First-principles data

DFT-r2SCAN predicts that NbW5Mo2 (I4/mmm, #139) has a density of states within about 0.2 eV of the Fermi energy of 0.453 states/eV per atom. AM05 gives Au6BSn2 (Fm-3m, #225) (on the lattice of Ni6BSn2) (remark: doubtful) a density of states within about 0.2 eV of the Fermi energy of 0.322 states/eV per atom. rMS-RPBEl gives Zr4AgZn (P4/mmm, #123) a density of states within about 0.2 eV of the Fermi energy of 0.806 states/eV per atom. DFT-PBEsol predicts that ScLa (P4/nmm, #129) has a density of states within about 0.2 eV of the Fermi energy of 1.818 states/eV per atom, a ħω_p (directional average) of 3.618 eV, a ħω_p,ab of 4.192 eV, a Drude ħω_p (c-axis component) of 2.027 eV, an orientation-averaged ρλ product of 11.39 10⁻¹⁶ Ω m² and a basal-plane ρλ of 8.722 10⁻¹⁶ Ω m². TASK gives Y2LuGaO (P4/mmm, #123) (at 15 GPa) a density of states within about 0.2 eV of the Fermi energy of 0.435 states/eV per atom. DFT-r2SCAN predicts that ordered Hf0.5Zr0.5N (P63/mmc, #194) has a density of states within about 0.2 eV of the Fermi energy of 0.071 states/eV per atom. DFT-HSE06 gives LiO8 (C2, #5) (remark: doubtful: the k-mesh, or the interpolation on it, may be too coarse) a density of states within about 0.2 eV of the Fermi energy of 0.200 states/eV per atom. DFT-r2SCAN predicts that Sr2O5I (C2, #5) has a density of states within about 0.2 eV of the Fermi energy of 0.435 states/eV per atom. HISS predicts that LaZnGa (Ima2, #46) has a density of states within about 0.2 eV of the Fermi energy of 0.322 states/eV per atom. mBEEF gives MnP-type platinum monosilicide (+2% uniaxial strain along [001]) a density of states within about 0.2 eV of the Fermi energy of 0.233 states/eV per atom, an elastic strain energy of 4.034 meV per atom and a σ_uniaxial (tensile > 0) of 4.279 GPa. MS2 predicts that AuAl (Pm-3m, #221) (on the lattice of PdAl) has a density of states within about 0.2 eV of the Fermi energy of 0.277 states/eV per atom and an average electron speed at the Fermi level of 10.90 10⁵ m/s. r²SCAN+SOC gives Ag2Pt5Cu (I4/mmm) (remark: doubtful: the k-mesh, or the interpolation on it, may be too coarse) a density of states within about 0.2 eV of the Fermi energy of 0.693 states/eV per atom. DFT-PBEsol predicts that Ti2CrMn2Fe (C2/m, #12) has a density of states within about 0.2 eV of the Fermi energy of 1.092 states/eV per atom, a spin polarization around the Fermi energy of 5.33 %, a G_H of 75.53 GPa, an aggregate Young's modulus Y (VRH) of 202.3 GPa, a maximum spin magnetic moment on a single atom of 1.070 μB and a Voigt-Reuss-Hill Poisson ratio ν_VRH of 0.339. HSE03+SOC gives Ti2MoNi (P4/mmm, #123) a density of states within about 0.2 eV of the Fermi energy of 0.697 states/eV per atom. DFT-HSE06 predicts that Au5Ag (Cmmm) (-0.5% uniaxial strain along [010]) has a density of states within about 0.2 eV of the Fermi energy of 0.227 states/eV per atom. AM05 predicts that CdPb4S2Se3 (Imm2) (on the lattice of CdHg4S2Se3) has a density of states within about 0.2 eV of the Fermi energy of 0.089 states/eV per atom. DFT-r2SCAN predicts that Ti5VNiPd (Pmm2) (+1.5% biaxial strain in the (100) plane) has a density of states within about 0.2 eV of the Fermi energy of 1.051 states/eV per atom, an elastic strain energy of 5.453 meV per atom and an average in-plane stress (σ_xx + σ_yy)/2 (tensile > 0) of 3.797 GPa. MS2 predicts that TiHfGa6 (P4/mmm) (remark: doubtful) has a density of states within about 0.2 eV of the Fermi energy of 0.498 states/eV per atom. WC predicts that AgNbSe3 (Cmcm, #63) has a density of states within about 0.2 eV of the Fermi energy of 0.117 states/eV per atom. DFT (LDA) gives ZrZnSb2 (Amm2) (on the lattice of ZrAlSb2) a density of states within about 0.2 eV of the Fermi energy of 0.639 states/eV per atom. DFT (LDA) predicts that Hf2RuRh (Fm-3m, #225) has a density of states within about 0.2 eV of the Fermi energy of 0.761 states/eV per atom and an average electron speed at the Fermi level of 3.986 10⁵ m/s. HSEsol gives TaTiMoRh (P4mm, #99) a density of states within about 0.2 eV of the Fermi energy of 0.299 states/eV per atom and an average electron speed at the Fermi level of 3.266 10⁵ m/s. DFT (LDA) predicts that B19 titanium nickelide (remark: doubtful: the average over energy may be far from the value at the Fermi level itself, and can even change the other way) has a density of states within about 0.2 eV of the Fermi energy of 1.072 states/eV per atom. vdW-DF-C09 gives NiCu2Pt (P4/mmm, #123) a density of states within about 0.2 eV of the Fermi energy of 1.266 states/eV per atom and an average electron speed at the Fermi level of 2.697 10⁵ m/s.